First-principles data

When P substituting for S (next to 3 Cd and 1 Hg) in Cd2HgS2Te in P3m1 (1 in 8) is calculated with PBE+D3(BJ) (remark: doubtful: the moment doesn't fit the electron count, so bands are partly filled on this k-mesh), the net spin moment of the cell is 0.554 μB and the largest spin moment on one atom is 0.136 μB.
When Br substituting for Te (site 4 of 8) in VMo3Te8 in Pm (1 in 16) is calculated with rVV10, the substitution energy is -0.6 eV.
When TiSnBa2O6 in Fm-3m is calculated with SevenNet-0+D3(BJ) (machine-learned potential), the formation energy is -2.8 eV/atom.
We ran DFT-PBEsol on Al2Ga3ScN6 in Cm and found that its shear modulus (Hill average) is 85.51 GPa, its Young's modulus (Hill average) is 221.8 GPa and its Poisson's ratio (Hill average) is 0.297.